First-principles data

compound  symmetry  system  expt.  theory  remark  result
1T-HfTe2  P-3m1  -3.6% biaxial strain in the (0001) plane, other dimensions held  -  r2SCAN+D3(BJ)  -  average DOS within approximately ±0.2 eV of the Fermi level 0.257 states/eV per atom; average electron speed at the Fermi level 5.271 10⁵ m/s; energy difference ΔE with respect to the unstrained lattice 26.65 meV/atom; average in-plane stress (tensile positive) -3.962 GPa
tetragonal CoAg<sub>6</sub>Al  P4/mmm, no. 123  (001) plane strained biaxially by +1.5%  -  TM  -  average DOS within approximately ±0.4 eV of the Fermi level 0.394 states/eV per atom; largest atomic spin magnetic moment 1.849 μ_B
rhombohedral AgScSeTe  R3m, no. 160  -  -  PBEsol  -  bulk modulus 55 GPa
monoclinic AlGa<sub>3</sub>Sn<sub>4</sub>S<sub>4</sub>  Pm, no. 6  4.5 GPa  -  LDA  doubtful: the cells may differ in a second way, such as a distortion that only some of them made, so their differences needn't come from the stated change  average DOS within approximately ±0.4 eV of the Fermi level 0.280 states/eV per atom
orthorhombic MnPt<sub>2</sub>  Pnma, no. 62  -  -  PBEsol  -  average DOS within approximately ±0.4 eV of the Fermi level 0.705 states/eV per atom; largest atomic spin magnetic moment 3.517 μ_B
cubic MnPd<sub>2</sub>Sn  Fm-3m, no. 225  -  ordered moment 4.2 μB (for Mn)  r2SCAN  -  C12 135.1 GPa; C44 70.56 GPa; largest atomic spin magnetic moment 4.177 μ_B; Voigt-Reuss-Hill Poisson ratio ν<sub>VRH</sub> 0.390
rhombohedral SbBSe  R-3m, no. 166  (0001) plane strained biaxially by +3%  -  rVV10  -  mean atomic volume 21 Å3/atom
hexagonal La<sub>2</sub>PdNiBi<sub>2</sub>  P-6m2, no. 187  -  -  PBEsol  -  average DOS within approximately ±0.2 eV of the Fermi level 0.525 states/eV per atom; polycrystalline shear modulus in the Voigt-Reuss-Hill approximation 26.09 GPa; VRH-averaged elastic modulus E 70.55 GPa; C11 135.1 GPa; C12 103.2 GPa; C13 49.15 GPa
orthorhombic Cd<sub>3</sub>Zn<sub>2</sub>S<sub>2</sub>Te<sub>3</sub>  Imm2, no. 44  -  -  PET-MAD-S 1.6 (machine-learned potential)  without LO-TO splitting  highest optical phonon frequency at Γ 266 1/cm
monoclinic TiMoPd<sub>4</sub>  C2/m, no. 12  -  -  PBEsol  -  density 10.81 g/cc; mean nearest-neighbour (NN) spacing 2.722 angstrom; a-axis lattice constant 4.733 angstrom; b-axis lattice constant 8.255 angstrom; cell length c 4.739 angstrom; β (conventional cell) 109.2 degrees
rhombohedral Ti<sub>2</sub>Mo<sub>2</sub>C<sub>3</sub>  R-3m, no. 166  -  -  HSE06  -  mean atomic volume 11 Å3/atom
monoclinic Ba<sub>2</sub>YInAg<sub>2</sub>S<sub>2</sub>Se<sub>4</sub>  C2/m, no. 12  -  -  GLLB-SC  -  calculated VBM–CBM gap 1.6 eV
rhombohedral HfZn<sub>3</sub>Ga<sub>3</sub>  R-3m, no. 166  -  -  r2SCAN  -  a-axis lattice constant 5.503 angstrom; cell length c 14.18 angstrom; density 7.821 g/cc; mean nearest-neighbour (NN) spacing 2.751 angstrom; shortest center-to-vertex distance in the Hf coordination polyhedron 2.751 angstrom; d<sub>max</sub> from Hf to its first coordination shell 2.848 angstrom
cubic BaS  Pm-3m, no. 221  3 GPa  -  PBEsol+D3(BJ)  doubtful  hole effective mass m<sub>h</sub>* harmonically averaged over directions 0.356 m_e
monoclinic ZrNiSi<sub>3</sub>  P2/m, no. 10  -  -  PBEsol  -  Zr-site bond length averaged over the 14 nearest neighbours 2.935 angstrom
orthorhombic FeMn  Pmma, no. 51  -  -  revTPSS  doubtful  average DOS within approximately ±0.2 eV of the Fermi level 1.177 states/eV per atom; average electron speed at the Fermi level 3.077 10⁵ m/s
monoclinic Sr<sub>2</sub>LaTaO<sub>6</sub>  C2/m, no. 12  (001) plane strained biaxially by -1%  -  PBEsol  -  hole effective mass m<sub>h</sub>* harmonically averaged over directions 3.039 m_e; energy difference ΔE with respect to the unstrained lattice 1.714 meV/atom; average in-plane stress (tensile positive) -1.723 GPa
orthorhombic SrLa<sub>3</sub>Mg<sub>4</sub>  Cmmm, no. 65  -  -  PET-OMat-S (machine-learned potential)  -  mean atomic volume 32 Å3/atom
rhombohedral YScCO  R-3m, no. 166  -  -  PBEsol  -  lowest zone-center optical phonon frequency (negative if imaginary) -66.59 1/cm
Zr2NbSb  Ama2  -  -  r2SCAN  -  E<sub>f</sub> -0.4 eV per atom
trigonal InB<sub>7</sub>P<sub>6</sub>As<sub>2</sub>  P3m1, no. 156  (0001) plane strained biaxially by -1.6%  -  r2SCAN+D3(BJ)  -  (0001) out-of-plane strain 0.238 %
tetragonal YHg<sub>2</sub>Ga<sub>2</sub>  I4/mmm, no. 139  -  -  PBEsol  -  average DOS within approximately ±0.2 eV of the Fermi level 0.226 states/eV per atom
orthorhombic Ca<sub>2</sub>PtPdPb<sub>4</sub>  Amm2, no. 38  -  -  PBEsol  -  E<sub>f</sub> -0.5 eV per atom
tetragonal ZrCoNi<sub>6</sub>  P4/mmm, no. 123  -  -  AM05  -  average DOS within approximately ±0.2 eV of the Fermi level 1.294 states/eV per atom; spin polarisation in the vicinity of the Fermi level -71.09 %; largest atomic spin magnetic moment 1.897 μ_B